Simulation summary

Calculations on the Ag4Ti(301) surface (I4/m) with r²SCAN yield a surface energy of 1.4 J/m2.

With r2SCAN+rVV10, we obtain for Bi4In3AgMg (P-43m) a density of 7.16 g/cm³, an energy above competing phases of 81 meV/atom, a cohesive energy of 2.58 eV/atom and a states at Fermi level of 0.07 per eV per atom.

Calculations on Al2SiO5 (C2/c) with r²SCAN yield a bulk modulus of 256 GPa. In the lab, Al2SiO5 (sillimanite, Pnma) shows a bulk modulus of 166.4 GPa (single crystal, Reuss average of single-crystal stiffnesses, Brillouin scattering).

With r²SCAN, we obtain for NiBa2As2 (P63/mmc) a density of 5.62 g/cm³, an energy above competing phases of 216 meV/atom, a cohesive energy of 3.75 eV/atom and a states at Fermi level of 0.50 per eV per atom.

With the RPA on a second structure type (on r2SCAN's orbitals), we obtain for palladium hydride (Fm-3m) (type: zinc blende) a relative energy of the zinc-blende form by the RPA of -12 meV per atom and an absolute RPA energy difference from the zinc-blende form of 12 meV per atom.

Calculations on Al2Ga5Mn9 (P4/mmm) with r²SCAN yield a volume of 14 Å³/atom.

Calculations on In9Ti10Ge10 (P21) with r²SCAN yield a density of 6.42 g/cm³, a cohesive energy of 4.13 eV/atom and a states at Fermi level of 0.38 per eV per atom.

Calculations on Cr3Fe5Ni3CuO16 (Cm) with r²SCAN yield a density of 5.43 g/cm³, an energy above competing phases of 16 meV/atom and a cohesive energy of 5.19 eV/atom.

Calculations on Li4OCl2 (I4/mmm) with r²SCAN yield a volume of 13 Å³/atom.

With r²SCAN, we obtain for Ru2Ca2O7 (Fd-3m) a shear modulus of 95 GPa and a Young's modulus of 240 GPa.

With r²SCAN, we obtain for Ni3Ba3As4 (C2/c) a volume of 25 Å³/atom.

With r²SCAN, we obtain for the Ti3NaN4(0001) surface (R-3m) a surface energy of 1.2 J/m2.